Compound; Space group; Case; Theory; Remark; Result; observed
VSn2S2Se4; C2/m, #12; free-standing 2D crystal, 2 ML; PBE+D3(BJ); doubtful: the cells may differ in a second way, such as a distortion that only some of them made, so their differences needn't come from the stated change; net spin moment 0.10 Bohr magnetons per atom; -
silicon(IV) oxide (SiO2); C2, #5; N_O center (site 3 of 5), sublattice concentration 1/16; HSE06@PBE; -; "calculated largest gap near E_F 3.519 eV; calculated energy of the lowest unoccupied state relative to the highest occupied state 2.996 eV; total magnetic moment per cell 1 μ_B; largest atomic spin magnetic moment 0.284 μ_B"; undoped SiO2 (phase not stated): band gap = 9.0 eV (indirect)
titanium disulphide (TiS2); P63/mmc, #194; free-standing 2D crystal, 4 ML; LDA; -; energy of cleavage 0.35 J m-2; -
Fe2N; Pbcn; (001) surface, 7.1 Å film; GGA-PBE; -; "mean nearest-neighbour distance 1.873 Å; separation of the film's two opposite outermost atomic planes 5.758 Å; minimum atomic pair distance r_min 1.851 Å"; -
NbWSe4; P-3m1, #164; P_Se center (site 4 of 4), sublattice concentration 1/24; PBE+D3(BJ); -; density of states within about 0.4 eV of the Fermi energy 0.397 states/eV per atom; -
PbSiGe2; P3m1, #156; (11-20)-oriented surface, t_film = 8.3 Å; GGA-PBEsol; -; VBM depth below vacuum 4.65 eV; -
LiBaH3; Pm-3m; neutral H vacancy, 40-atom cell; r²SCAN; -; "total magnetic moment per cell 1 μ_B; largest atomic spin magnetic moment 0.025 μ_B"; -
NbWSSe3; P3m1, #156; As_Se center (site 3 of 6), dopant: As, 4.17%; r²SCAN+rVV10; doubtful: the cells may differ in a second way, such as a distortion that only some of them made, so their differences needn't come from the stated change; density of states within about 0.4 eV of the Fermi energy 0.453 states/eV per atom; -
CaMg2Sb2; -; (0001)-oriented film, about 8 Å thick, with zinc in place of the outermost magnesium; GGA-PBE; -; EA 4.77 eV; -
orthorhombic PdSn; -; (0 1 0)-oriented surface, t_film = 5.9 Å; GGA-PBEsol; -; "mean nearest-neighbour distance 2.639 Å; separation of the film's two opposite outermost atomic planes 3.885 Å; minimum atomic pair distance r_min 2.621 Å"; -
ordered CrAs0.5Sb0.5; Pmn21, #31; (1 0 0)-oriented surface, t_film = 7.3 Å; GGA-PBEsol; -; calculated electronic band gap 0.00 eV; -
Ti3SiO8; P-4m2; -; LDA; -; volume per atom 21.8 Å³ per atom; -
RuCuAl4; P4/nmm, #129; (1 0 0)-oriented surface, t_film = 10.3 Å; PBE+rVV10L; doubtful: it includes the strain energy of another functional's geometry; γ_surf 1.53 J m-2; -
Janus SnSSe; P3m1, #156; free-standing 2D crystal, 2 ML; PBE+D3(BJ); doubtful; EA 5.04 eV; -
PbSnS2; R-3m; (11-20) surface, 4.2 Å film; GGA-PBE; -; EA 3.25 eV; -
NbWS4; -; neutral V_S center (next to 2 Nb and 1 W) in a sheet, 36-atom cell, chemical potentials of the pure elements; MACE-MPA-0 (machine-learned potential); -; E_f 2.62 eV; -
cubic Ag2O; Pn-3m; (111) surface, 8.3 Å film; PBE+D3(BJ); -; VBM depth below vacuum 5.03 eV; -
MoSiC2; P63mc; -; LDA; -; "a-axis length 3.070 Å; lattice constant c 11.02 Å"; -
CZGeSe (Cu2ZnGeSe4); I-4, #82; neutral V_Ge center, 32-atom cell, chemical potentials of the pure elements; MACE-MPA-0 (machine-learned potential); -; E_f 2.02 eV; -
Hf3Zr2CN4; Cm, #8; neutral V_Zr center (next to 6 N), 30-site supercell; GGA-PBEsol; -; "average outward movement of the atoms coordinating the defect site 0.090 Å; max. displacement of host atoms 0.105 Å"; -
MnBi2Se2Te2; R-3m, #166; free-standing 2D crystal, 2 ML; LDA; -; VBM depth below vacuum 4.79 eV; -
zinc silicon nitride (ZnSiN2); R3m, #160; (11-20)-oriented surface, t_film = 4.6 Å; HSE06@PBE; -; EA 4.29 eV; -
LaAuO2; R-3m, #166; (11-20)-oriented surface, t_film = 3.9 Å; HSE03; -; EA 1.72 eV; -
AuPdSn2; P-3m1, #164; (11-20)-oriented surface, t_film = 4.2 Å; GGA-PBE; -; density of states within about 0.2 eV of the Fermi energy 0.401 states/eV per atom; -
2H-tantalum disulphide; -; free-standing 2D crystal, 4 ML; rVV10; -; calculated electronic band gap 0.00 eV; -
Al2TaVO8; Cm, #8; neutral v_Al center (site 1 of 2), 36-site supercell; GGA-PBEsol; -; largest atomic spin magnetic moment 0.487 μ_B; -
Li3Ga2; R-3m, #166; (0001)-oriented surface, t_film = 13.8 Å; GGA-PBEsol; doubtful; density of states within about 0.2 eV of the Fermi energy 0.374 states/eV per atom; -
In6AlAs7; P1, #1; neutral V_As center (site 2 of 7), 28-site supercell; GGA-PBE; -; calculated energy of the lowest unoccupied state relative to the highest occupied state 0.000 eV; -
HfZrGe2O8; Pm, #6; -; MACE-MPA-0 (machine-learned potential); -; "G_VRH 44.25 GPa; Hill Young's modulus E_H 114.4 GPa; frequency of the highest optical mode at Γ in the computed cell 791.6 cm-1; isotropic Poisson ratio (VRH) 0.293; v_L (polycrystal) 4.840 km s⁻¹; polycrystalline shear wave velocity 2.621 km s⁻¹"; -
CaCd2C3N6; C2/m, #12; -; rev-vdW-DF2; -; "hole effective mass (harmonic mean over directions) 1.343 mₑ; CaCN2–CdCN2 mixing energy (R-3m endmembers as reference) 0.793 meV per atom"; -
NbMoAl10; R-3, #148; neutral V_Mo center, 48-site supercell; rVV10; -; density of states within about 0.4 eV of the Fermi energy 0.277 states/eV per atom; -
ScGaYAlN4; Pm, #6; neutral Y_Sc center, 32-site supercell; GGA-PBEsol; -; "calculated largest gap near E_F 1.708 eV; calculated energy of the lowest unoccupied state relative to the highest occupied state 1.708 eV"; -